crystal, space group, case, theory, remark, result
cubic BAs, F-43m, Na on B's site, r2SCAN, -, "Q_Bader(Na), q = +1 0.78 e; Q_Bader(Na), q = -2 0.76 e"
α-cristobalite SiO2(101) slab terminated by 2.4 Me3SiO and 2.4 OH groups per nm² of surface, -, surface Si atom (bonded to 4 O; 4.3 Å below the surface's top heavy atom; one of 4 alike), r²SCAN on r²SCAN+rVV10 geometries, one of several forms of this termination, "Si Bader charge (ground state) 3.23 e; QTAIM charge of Si in the presence of the core hole, including the hole's charge 3.51 e; spread of initial-state Si 2p3/2 binding-energy shifts over like sites (maximum minus minimum) 0.10 eV"
zinc blende Al0.83Sc0.17N with compensating vacancies on 4.17% of the cation sites and compensating vacancies on 4.17% of the N sites, -, "stress-free, one quasi-random Al38Sc8N46 cell", LDA, not checked against measurements, ΔE relative to wurtzite 72.4 meV per formula unit
aluminium arsenide, No. 216, "APB on (110), translated parallel to the fault from the ideal position, 2×10²⁰ conduction electrons per cm³", r2SCAN, not checked against measurements, fault energy per unit area 972 mJ/m²
Ge(001)-(2×1):H, -, "reaction SiHSiH3(g) + H* → SiH2(SiH3)* (insertion in a surface bond) at a surface Ge atom, A = 2.56 nm² per surface cell", ωB97M-V//r²SCAN+rVV10, not checked against measurements; a structure isn't fully relaxed, reaction energy relative to the separated reactants -2.93 eV
gaseous GeCl3(OEt)⁻, -, "doublet, anion of: trichloro(ethoxy)germane", ωB97X-D3(BJ), -, ∠(Cl–Ge–O)_max 101 degrees
fluorite-type CoSi2, Fm-3m, Ni on Co's site, RPBE, not checked against measurements, "defect relaxation volume 0.9 Å3; slope of the defect formation energy versus biaxial strain in the (001) plane (tensile positive) -7 meV/%; dE_f/dε (uniaxial stress ∥ [100], tensile ε > 0) -2 meV/%"
CH3C(O)NCH2* + O* -> CH3C(O)NCH* + OH* on Co (0001), -, -, rev-vdW-DF2, this method missed its lab check, activation energy relative to the separately adsorbed reactants 1.10 eV